Calculated properties

crystal; symmetry; system; theory; remark; result
Hf2PdSi2; Immm; substitutional aluminum impurity at the silicon site, 1 of 16 replaced; r2SCAN+SOC; -; substitution energy 0.9 eV
Sr2P2O7; C2/m; -; DFT-PBEsol; -; average bond length from Sr to its 6 closest atoms 2.491 Å
BaCaRuAlO6; F-43m; -; DFT (LDA); "not the ground state; doubtful"; V/N 11 Å³/atom
RhNbO4; P2/c; -; r2SCAN+D3(BJ); -; V/N 11 Å³/atom
Mg2Ir2Al; Immm; -; DFT-PBEsol; -; V/N 17 Å³/atom
Sr2CaLaIr; P4/mmm; neutral Ir vacancy, 30-atom cell; DFT-HSE06; -; average DOS within approximately ±0.4 eV of the Fermi level 0.753 states/eV per atom
Ba2Rh; P-3m1; neutral vacant barium site (site 1 of 3), periodic cell with 36 atoms; DFT-PBEsol; -; average DOS within approximately ±0.4 eV of the Fermi level 0.677 states/eV per atom
La2Pd4ZnAl3; C222; substitutional thallium impurity at the aluminum site (4-fold site), 1 of 9 replaced; DFT-r2SCAN; -; average DOS within approximately ±0.4 eV of the Fermi level 0.630 states/eV per atom
Nb5Pd4As4 (110) surface; I4/m; slab thickness = 22.2 Å; vdW-DF2; doubtful: it includes the strain energy of another functional's geometry; specific surface energy 1.0 J/m2
BaMgCu2 (10-10) surface; P63/mmc; slab thickness = 7.8 Å; r2SCAN+rVV10+SOC; doubtful; average DOS within approximately ±0.2 eV of the Fermi level 0.458 states/eV per atom
SrCaGa2; -; (010) film, about 8 Å thick (on the ordered crystal's own axes); vdW-DF-C09; -; average DOS within approximately ±0.2 eV of the Fermi level 0.621 states/eV per atom
V2GaC MAX phase; -; substitutional silicon impurity at the gallium site, 1 of 8 replaced; r2SCAN+SOC; -; average DOS within approximately ±0.4 eV of the Fermi level 0.560 states/eV per atom
K2Ge2F4ICl; Pm; -; DFT-PBEsol; -; "avg. NN distance (Cl) 2.396 Å; avg. NN distance (I) 2.936 Å"
Au2Ag6Sb (010) surface; Immm; slab thickness = 17.4 Å; r2SCAN+rVV10; -; work function φ 4.1 eV
GaAlP2; C2; Hg substituting for Al (site 2 of 3), 1 in 9; DFT-r2SCAN; -; "lattice parameter along the a axis 5.465 Å; unit-cell parameter b 16.53 Å; cell parameter along the c axis 5.478 Å; average nearest-neighbor distance at the 4-coordinate dopant site 2.513 Å; change in average atomic volume 0.997 %"
PdSe6I2; -; sheet; SOGGA; -; electron affinity 4.4 eV